Computed values

compound; symmetry; functional; result
ZrRhIn2; Cmcm; r2SCAN; "elastic constant C11 135 GPa; elastic constant C12 95.0 GPa; elastic constant C13 96.3 GPa; elastic constant C22 151 GPa; elastic constant C23 84.5 GPa; elastic constant C33 148 GPa"
NaAg2; Fd-3m; r2SCAN; "elastic constant C11 76.4 GPa; elastic constant C12 43.4 GPa; elastic constant C44 27.4 GPa"
ordered ScTiSb₀.₅As₀.₅; I4mm, #107; r2SCAN; "elastic constant C11 148 GPa; elastic constant C12 77.3 GPa; elastic constant C13 64.5 GPa; elastic constant C33 208 GPa; elastic constant C44 64.3 GPa; elastic constant C66 99.8 GPa"
C₂₀H₃₁N₈O₁₁V₃Zn₂; P1, #1; r²SCAN+rVV10; "elastic constant C11 51.1 GPa; elastic constant C12 13.6 GPa; elastic constant C13 15.2 GPa; elastic constant C22 36.1 GPa; elastic constant C23 13.0 GPa; elastic constant C33 22.9 GPa"
ScRh₄Zn₃; R3̄m, #166; r2SCAN; "elastic constant C11 290 GPa; elastic constant C12 135 GPa; elastic constant C13 117 GPa; elastic constant C33 314 GPa; elastic constant C44 64.9 GPa; elastic constant C14 -17.8 GPa"
MnNi₄; Immm, #71; r2SCAN; "elastic constant C44 134 GPa; elastic constant C55 67.1 GPa; elastic constant C66 141 GPa"
Ni₂PdAs; Cmcm, #63; r2SCAN; "elastic constant C44 25.6 GPa; elastic constant C55 79.0 GPa; elastic constant C66 56.5 GPa"
C₁₃H₁₅NO₂; P1̄, #2; r²SCAN+rVV10; "elastic constant C44 9.4 GPa; elastic constant C55 7.4 GPa; elastic constant C66 8.2 GPa; elastic constant C14 1.2 GPa; elastic constant C15 2.8 GPa; elastic constant C16 2.2 GPa"
TlC3H2Se; P-1; r2SCAN; "elastic constant C44 7.6 GPa; elastic constant C55 4.7 GPa; elastic constant C66 8.7 GPa; elastic constant C14 -1.5 GPa; elastic constant C15 -0.5 GPa; elastic constant C16 0.1 GPa"
La₄PNSe₂; P2/m, #10; r²SCAN+rVV10; "elastic constant C44 62.2 GPa; elastic constant C55 61.9 GPa; elastic constant C66 47.0 GPa; elastic constant C15 -21.9 GPa; elastic constant C25 21.6 GPa; elastic constant C35 0.0 GPa"
CaYMg₂; P4/mmm, #123; r2SCAN; "elastic constant C11 47.1 GPa; elastic constant C12 30.9 GPa; elastic constant C13 26.2 GPa; elastic constant C33 48.9 GPa; elastic constant C44 33.7 GPa; elastic constant C66 40.2 GPa"
kesterite-type copper zinc germanium selenide; -; r2SCAN; elastic constant C16 0.4 GPa